First-principles data

CuThPO [No. 129] by DFT (r2SCAN) => computed band gap 0.0 eV
Be<sub>3</sub>P<sub>4</sub>O<sub>13</sub> [No. 92] by DFT (r2SCAN) => density 2.41 g/cm³, energy above competing phases 21 meV/atom, cohesive energy 5.64 eV/atom